Computed values

V_As near the interface of coherently strained Al0.25Ga0.75As on GaAs(001), 9.2 Å into the GaAs from interface 1, at a site bonded to 4 Ga | HISS (remark: one site in one model; shallow levels aren't counted; the defect moves or rebonds away from this site) | lowest-energy charge state with the Fermi level at the GaAs valence band edge: 3 e | equilibrium charge state with EF at the conduction band edge of GaAs: -3 e
As-vacancy defect close to the Al2O3-on-GaAs(001) interface (GaAs termination: Ga), 1.7 Å into the GaAs from interface 1, the upper cation-terminated (001) face of GaAs against Al2O3 | HSE06 hybrid DFT (remark: one site in one model; shallow levels aren't counted; the defect moves or rebonds away from this site; includes a wider rearrangement of the stack; a lower state of another sort isn't counted) | lowest-energy charge state with the Fermi level at the GaAs valence band edge: 1 e | equilibrium charge state with EF at the conduction band edge of GaAs: -3 e